Relaxed structures from a DFT study of the gas-phase protolysis Al(OH)2F + H2O → Al(OH)3 + HF

They can include metastable forms and fragments. Learned potentials proposed many of the starting structures.

The reactants' complex (1 Al, 1 F, 4 H and 3 O atoms, singlet), relaxed in ωB97X-D3(BJ):
9
pbc="F F F"
Al 0.074 -0.471 -0.267
F 0.767 -1.026 -1.677
O 0.951 -0.739 1.186
H 1.568 -1.461 1.306
O -1.64 -0.35 -0.241
H -2.214 -0.888 -0.786
O 0.305 1.467 -0.147
H 0.777 1.628 0.686
H -0.588 1.839 -0.06
